| Compound | Symmetry | Case | Theory | Computed smallest valence-to-conduction band gap at the same k-point [eV] |
|---|---|---|---|---|
| strontium sulfide (SrS2) | I4/mcm | - | GW (G0W0@PBE) | 3.179 |
| SiSn | P63mc | - | HSEsol | 0.628 |
| HfPb2GeN4 | Cm | uniaxial strain ∥ [100]: +3%, transverse dimensions constant | HSE06@PBE | 3.169 |
| GaB4P5 | Cm | - | DFT (PBEsol) | 0.505 |